Simulation summary

1. AlN, Al-site Sr, net spin 2 μB at charge +1 and 1 μB at charge 0: HISS (remark: such barriers missed their lab check, and real ones can be far lower) Marcus barrier for hole capture in charge state 0 0.02 eV
2. 4H-SiC, complex formed by C-site B and Si-site Mg, on the hexagonal site of Si and the quasi-cubic site of C, net spin 1 μB at charge 0 and 0 μB at charge -1: hybrid DFT (HSE06) (remark: one charge is never the lowest (negative U); such barriers missed their lab check, and real ones can be far lower) Marcus barrier for hole capture in charge state -1 0.08 eV
3. GaN, Ta at an interstitial site, net spin 1 μB at charge +4 and 0 μB at charge +3, in a metastable form at charge +4: DFT (r2SCAN) (remark: the same atoms are lower as another defect; an unsure charge correction; such barriers missed their lab check, and real ones can be far lower) Marcus barrier for conduction-band electron capture by the +4 charge state 0.79 eV, classical activation energy for hole capture at charge +3, from the CC diagram 0.07 eV, Marcus barrier for hole capture in charge state +3 0.07 eV
4. alpha-quartz SiO2 (P3221), interstitial B, net spin 1 μB at charge 0 and 0 μB at charge -1, in a metastable form at charge 0: HISS (remark: one charge is never the lowest (negative U); one vibration describes it poorly; such barriers missed their lab check, and real ones can be far lower) Marcus barrier for hole capture in charge state -1 1.29 eV
5. β-Si3N4 (P63/m), Mg on Si's site next to Ti on Si's site, net spin 0 μB at charge 0 and 1 μB at charge -1, in a metastable form at charge -1: HISS (remark: one vibration describes it poorly; the carrier changes its orbital on the way; from an extrapolated curve; such barriers missed their lab check, and real ones can be far lower) Marcus barrier for conduction-band electron capture by the 0 charge state 0.48 eV, Marcus barrier for hole capture in charge state -1 0.18 eV
6. monoclinic Ga$_2$O$_3$, Ga-site Na, on the Ga site with 6 O neighbours at a mean 2.00 Å, net spin 0 μB at charge 0 and 1 μB at charge -1: HISS (remark: a lower electronic state was found; one vibration describes it poorly; from an extrapolated curve; such barriers missed their lab check, and real ones can be far lower) Marcus barrier for conduction-band electron capture by the 0 charge state 0.02 eV
7. ordered Hf$_{0.5}$Zr$_{0.5}$O$_2$ (Pc), oxygen–zirconium divacancy, on the O site with 1 Hf + 2 Zr neighbours at a mean 2.11 Å, net spin 1 μB at charge +1 and 0 μB at charge 0, in a metastable form at charge +1: DD-r2SCAN (remark: the carrier changes its orbital on the way; the host also self-traps holes; such barriers missed their lab check, and real ones can be far lower) Marcus barrier for hole capture in charge state 0 0.00 eV
8. rutile TiO$_2$, Ti vacancy defect, net spin 1 μB at charge -3 and 0 μB at charge -4: DD-r2SCAN (remark: one charge is never the lowest (negative U); depends on the cell's size; from an extrapolated curve; such barriers missed their lab check, and real ones can be far lower) Marcus barrier for conduction-band electron capture by the -3 charge state 0.46 eV
9. 2H-WS$_2$, S-site C, net spin 0 μB at charge 0 and 1 μB at charge -1: DFT (r2SCAN) (remark: such barriers missed their lab check, and real ones can be far lower) Marcus barrier for conduction-band electron capture by the 0 charge state 1.79 eV, classical activation energy for hole capture at charge -1, from the CC diagram 0.52 eV, Marcus barrier for hole capture in charge state -1 0.31 eV
10. m-HfO$_2$, complex formed by Hf-site La and Cu at an interstitial site, net spin 0 μB at charge 0 and 1 μB at charge -1, in a metastable form at charge 0: DFT (r2SCAN) (remark: one charge is never the lowest (negative U); the host also self-traps holes; from an extrapolated curve; such barriers missed their lab check, and real ones can be far lower) Marcus barrier for hole capture in charge state -1 2.43 eV
11. GaP, Ga-site Cu, net spin 1 μB at charge -1 and 0 μB at charge -2: DD-r2SCAN (remark: such barriers missed their lab check, and real ones can be far lower) Marcus barrier for hole capture in charge state -2 1.10 eV
12. zinc-blende Si$_{0.5}$Ge$_{0.5}$ (F-43m), complex formed by Si-site Sb and a Si vacancy defect, an ordered alloy, net spin 1 μB at charge 0 and 2 μB at charge -1: HISS (remark: the same atoms are lower as another defect; the spin is unsure; such barriers missed their lab check, and real ones can be far lower) Marcus barrier for conduction-band electron capture by the 0 charge state 0.48 eV
13. wurtzite ZnO (P63mc), vacancy of Zn next to interstitial H, net spin 2 μB at charge +1 and 1 μB at charge 0: hybrid DFT (HSE06) (remark: the carrier changes its orbital on the way; from an extrapolated curve; such barriers missed their lab check, and real ones can be far lower) Marcus barrier for conduction-band electron capture by the +1 charge state 0.88 eV, classical activation energy for hole capture at charge 0, from the CC diagram 0.07 eV, Marcus barrier for hole capture in charge state 0 0.08 eV
14. GaAs, complex formed by Ga-site Sn and an As vacancy defect, net spin 0 μB at charge +2 and 1 μB at charge +1: hybrid DFT (HSE06) (remark: one charge is never the lowest (negative U); the carrier changes its orbital on the way; such barriers missed their lab check, and real ones can be far lower) Marcus barrier for conduction-band electron capture by the +2 charge state 0.03 eV, classical activation energy for hole capture at charge +1, from the CC diagram 0.30 eV, Marcus barrier for hole capture in charge state +1 0.06 eV
15. ZnSe, interstitial Se, net spin 1 μB at charge +1 and 0 μB at charge 0: DFT (r2SCAN) (remark: from an extrapolated curve; such barriers missed their lab check, and real ones can be far lower) Marcus barrier for conduction-band electron capture by the +1 charge state 1.79 eV, classical activation energy for hole capture at charge 0, from the CC diagram 0.01 eV, Marcus barrier for hole capture in charge state 0 0.02 eV
16. monoclinic ZrO2 (P21/c), Mn on Zr's site, net spin 4 μB at charge -1 and 5 μB at charge -2: hybrid DFT (HSE06) (remark: other motions may carry the capture; the host also self-traps holes; such barriers missed their lab check, and real ones can be far lower) Marcus barrier for hole capture in charge state -2 0.25 eV
17. tetragonal SrTiO3 (I4/mcm), Au on Ti's site, net spin 0 μB at charge +1 and 1 μB at charge 0: hybrid DFT (HSE06) (remark: one charge is never the lowest (negative U); the carrier changes its orbital on the way; depends on the cell's size; may include a distortion of the host itself; such barriers missed their lab check, and real ones can be far lower) Marcus barrier for conduction-band electron capture by the +1 charge state 0.00 eV, classical activation energy for hole capture at charge 0, from the CC diagram 0.08 eV, Marcus barrier for hole capture in charge state 0 0.06 eV
18. hexagonal La$_2$O$_3$, La-site Fe, net spin 4 μB at charge -1 and 3 μB at charge -2: HISS (remark: it has rearranged away from the named sites; a lower electronic state was found; the carrier changes its orbital on the way; a real capture probably passes through an excited state; one vibration describes it poorly; other motions may carry the capture; the host also self-traps holes; such barriers missed their lab check, and real ones can be far lower) Marcus barrier for hole capture in charge state -2 1.88 eV
19. InGaZnO4 (P2/m), Hf on In's site next to W on In's site, with its cations ordered, on the In site with 6 O neighbours at a mean 2.19 Å and the In site with 6 O neighbours at a mean 2.19 Å, net spin 1 μB at charge +3 and 2 μB at charge +2, in a metastable form at charge +3: HISS (remark: the pair isn't bound at some charges; such barriers missed their lab check, and real ones can be far lower) Marcus barrier for conduction-band electron capture by the +3 charge state 0.02 eV, classical activation energy for hole capture at charge +2, from the CC diagram 0.83 eV, Marcus barrier for hole capture in charge state +2 0.67 eV
20. bixbyite In$_2$O$_3$, In-site Ir, on the In site with 6 O neighbours at a mean 2.18 Å, net spin 2 μB at charge +2 and 1 μB at charge +1: hybrid DFT (HSE06) (remark: such barriers missed their lab check, and real ones can be far lower) Marcus barrier for conduction-band electron capture by the +2 charge state 0.15 eV
21. rutile SnO$_2$ (P4$_2$/mnm), Sn-site Co, net spin 2 μB at charge +1 and 1 μB at charge 0: DFT (r2SCAN) (remark: the spin is unsure; one charge would lose its carrier to a band; from an extrapolated curve; such barriers missed their lab check, and real ones can be far lower) Marcus barrier for conduction-band electron capture by the +1 charge state 0.81 eV, Marcus barrier for hole capture in charge state 0 0.16 eV
22. Si, complex formed by a Bi substitutional and a Pt substitutional, net spin 1 μB at charge 0 and 0 μB at charge -1, in a metastable form at charge -1: DD-r2SCAN (remark: the spin is unsure; such barriers missed their lab check, and real ones can be far lower) Marcus barrier for conduction-band electron capture by the 0 charge state 0.15 eV, Marcus barrier for hole capture in charge state -1 2.30 eV
23. α-Al2O3 (R-3c), Ga on Al's site next to a vacancy of O, net spin 0 μB at charge +2 and 1 μB at charge +1, in a metastable form at charge +2: HISS (remark: one charge is never the lowest (negative U); such barriers missed their lab check, and real ones can be far lower) Marcus barrier for conduction-band electron capture by the +2 charge state 2.19 eV, classical activation energy for hole capture at charge +1, from the CC diagram 0.78 eV, Marcus barrier for hole capture in charge state +1 0.72 eV
24. Ge, As–vacancy pair (E center), net spin 0 μB at charge -1 and 1 μB at charge -2: DD-r2SCAN (remark: the spin is unsure; depends on the cell's size; such barriers missed their lab check, and real ones can be far lower) Marcus barrier for conduction-band electron capture by the -1 charge state 0.83 eV